Calculated properties

| Formula | Symmetry | Theory | Result | observed |
|---|---|---|---|---|
| rhombohedral TlPuSe2 | No. 166 | r²SCAN+rVV10 | conduction-band density-of-states effective mass 17 m₀; electron effective density of states (Nc) at 300 K 1.7e+21 cm^-3; energy separation to the next conduction band of the same spin 0.00 eV; mh* 0.66 m₀; hole density-of-states effective mass 1.1 m₀; effective density of states at the valence band edge at 300 K 3e+19 cm^-3 | - |
| orthorhombic Nb12Bi3Sb | No. 47 | r2SCAN meta-GGA | DOS at the Fermi level (SOC included) 0.31 per eV per atom | - |
| 3R β-CuSCN | - | r2SCAN meta-GGA | ⟨q_Bader⟩(Cu) 0.66 e; ⟨q_Bader⟩(C) 0.61 e; ⟨q_Bader⟩(N) -1.36 e; ⟨q_Bader⟩(S) 0.08 e | - |
| tetragonal ordered Mg0.8Zn0.2Pt3 | No. 123 | r2SCAN meta-GGA | absorption cross section per particle volume (C_abs/V) for a small sphere immersed in water, 400 to 700 nm 14 μm²/μm³; absorption cross section per particle volume (C_abs/V) for a small sphere immersed in water, 700 to 1350 nm 3.8 μm²/μm³ | - |
| C18H24CuN6O6 | P-1 | r²SCAN+rVV10 | effective electron mass at 5° to the [01−1] direction 16 m₀; effective electron mass at 6° to the [011] direction 35 m₀ | - |
| trigonal ZrTiInN | No. 164 | r2SCAN meta-GGA | occupation n_4d per Zr atom 2.8; DOS-weighted average of E − EF over occupied Zr 4d states -2.73 eV; occupation n_3d per Ti atom 2.7; DOS-weighted average of E − EF over occupied Ti 3d states -2.40 eV; occupation n_5s per In atom 1.1; DOS-weighted average of E − EF over occupied In 5s states -5.73 eV | - |
| hexagonal ScPtGe | No. 186 | r2SCAN meta-GGA | reflectance (λ = 450 nm) 46 %; reflectance (λ = 550 nm) 45 %; reflectance (λ = 633 nm) 39 %; reflectance (λ = 650 nm) 37 % | - |
| orthorhombic MgIrP | No. 62 | r2SCAN meta-GGA | ε′(633 nm) 2.3; imaginary part of the dielectric constant at a wavelength of 633 nm 15 | - |
| rhombohedral MgNi2IrO6 | No. 146 | r²SCAN+U | occupation n_3d per Ni atom 8.2; mean energy of the filled nickel 3d states measured from the valence band edge -3.06 eV; occupation n_5d per Ir atom 6.1; mean energy of the filled iridium 5d states measured from the valence band edge -4.82 eV; occupation n_2p per O atom 5.1; mean energy of the filled oxygen 2p states measured from the valence band edge -3.62 eV | - |
| monoclinic Ta2IrS6 | No. 12 | r²SCAN+rVV10 | ⟨q_Bader⟩(Ir) 0.28 e; ⟨q_Bader⟩(Ta) 2.06 e; ⟨q_Bader⟩(S) -0.73 e | - |
| tetragonal Pd6ZnAl | No. 123 | r2SCAN meta-GGA | ⟨q_Bader⟩(Pd) -0.40 e; ⟨q_Bader⟩(Zn) 0.56 e; ⟨q_Bader⟩(Al) 1.81 e | - |
| NaBa3Nd3Si6O20 | Ama2 | r2SCAN meta-GGA | C11 175 GPa; C12 70.9 GPa; C13 54.6 GPa; C22 147 GPa; C23 59.5 GPa; C33 144 GPa | - |
| Cs2RbPuCl6 | P21/c | HSE06 hybrid DFT | calculated energy band gap 3.75 eV | - |
| hexagonal TiTaCAs | No. 186 | r2SCAN meta-GGA | DOS-weighted average of E − EF over occupied As 4s states -11.68 eV; occupation n_4p per As atom 3.7; DOS-weighted average of E − EF over occupied As 4p states -3.76 eV | - |
| orthorhombic SrAg2Ga | No. 62 | r2SCAN meta-GGA | ε2 at 3 eV excluding the intraband (Drude) term 7.6; ε2 at 5 eV excluding the intraband (Drude) term 3.9 | - |
| rhombohedral La4C2Se | No. 166 | r²SCAN+rVV10 | colour parameter L* 71; a* (CIELAB colour) -8; CIE b* 12; colour coordinate C* (CIELAB) 14 | - |
| Cs3Cr2O8H | C2/c | r²SCAN shifted to the HSE06 gap | refractive index at 589 nm nearly normal to the bc plane 1.83; refractive index (589 nm, 8° from c) 1.91; refractive index along the b axis at 589 nm 1.93 | - |
| monoclinic Y2Rh2Al | No. 15 | r2SCAN meta-GGA | formation energy from the elements -0.93 eV atom⁻¹ | - |
| monoclinic La2Ga3Si2 | No. 12 | r2SCAN meta-GGA | N(EF) 0.34 per eV per atom | - |
| post-perovskite NaNiF3 | - | r²SCAN+U | occupation n_3d per Ni atom 8.2; mean energy of the filled nickel 3d states measured from the valence band edge -1.61 eV; occupation n_2p per F atom 5.8; mean energy of the filled fluorine 2p states measured from the valence band edge -2.83 eV | - |
| rhombohedral TbHI2 | No. 160 | r²SCAN+rVV10 shifted to the HSE06 gap | long-wavelength refractive index 2.32; clamped-ion dielectric permittivity ε(∞) 5.40; refractive index at 589 nm 2.43; Δn (long-wavelength limit) 0.025; Δn(589 nm) 0.040; V-number 16 | - |
| rhombohedral KTiS2 | No. 166 | r2SCAN meta-GGA | Vzz(K) -3.42 ×10²¹ V/m²; electric field gradient asymmetry η at the potassium nucleus 0.00; abs(CQ) for K 4.98 MHz; position of the highest-frequency peak in the potassium NQR spectrum 2.49 MHz; Vzz(Ti) -0.59 ×10²¹ V/m²; electric field gradient asymmetry η at the titanium nucleus 0.00 | - |
| tetragonal BaMg4In8 | No. 139 | r2SCAN meta-GGA | occupation n_5p per Ba atom 6.0; DOS-weighted average of E − EF over occupied Ba 5p states -14.12 eV; occupation n_5s per In atom 1.4; DOS-weighted average of E − EF over occupied In 5s states -5.18 eV; occupation n_5p per In atom 2.4; DOS-weighted average of E − EF over occupied In 5p states -2.98 eV | - |
| cubic CeSn3 | No. 221 | r2SCAN meta-GGA | slope of ln(magnetic moment) vs. ln(volume) 0.90; B 57.7 GPa | bulk modulus = 54 GPa |